First-principles data

Compound	Functional	Remark	Reaction energy with each species adsorbed separately [eV]
the reaction CH3CHCHC* → CH2CHCHC* + H* on Ir(100)	RPBE//rev-vdW-DF2	not checked against measurements	-0.03